Calculated properties

| Formula | Symmetry | System | Functional | Remark | Result |
|---|---|---|---|---|---|
| monoclinic HfO2 | P21/c, no. 14 | Mn substitutional on Hf, charge -2, spin 5/2, about C1 symmetry, nucleus: O with 2 Hf at 1.98 to 1.99 Å and 1 Mn at 2.24 Å, 2.24 Å from the atom with the most spin | PBEsol on HSE06 geometries | - | isotropic ¹⁷O hyperfine constant A_iso -7.12 MHz; anisotropic ¹⁷O hyperfine coupling constant b (A∥ = a + 2b) -1.49 MHz; Voronoi spin population of the atom 0.056 electrons |
| α-quartz SiO2 | P3221, no. 154 | As substitutional on Si neighboring a C substitutional on O, charge 0, spin 1/2, about C1 symmetry, nucleus: O with 1 C at 1.35 Å and 1 Si at 1.64 Å, 1.35 Å from the atom with the most spin | DD-PBE0 on HSE06 geometries | - | isotropic ¹⁷O hyperfine constant A_iso -28.0 MHz; anisotropic ¹⁷O hyperfine coupling constant b (A∥ = a + 2b) -19.2 MHz; e²qQ/h for ¹⁷O -9.96 MHz; Voronoi spin population of the atom 0.104 electrons |
| alpha-Al2O3 | R-3c, no. 167 | Si substitutional on Al neighboring an O vacancy, charge 0, spin 1/2, about C1 symmetry, nucleus: O with 3 Al at 1.81 to 1.90 Å, 2.2 Å from the atom with the most spin | HSE06 | this charge is never the stable one | isotropic ¹⁷O hyperfine constant A_iso -47.2 MHz; anisotropic ¹⁷O hyperfine coupling constant b (A∥ = a + 2b) -6.83 MHz; e²qQ/h for ¹⁷O 2.11 MHz; nuclear quadrupole coupling asymmetry η 0.51; Voronoi spin population of the atom 0.044 electrons; integrated s spin density inside the atomic PAW sphere 0.005 electrons |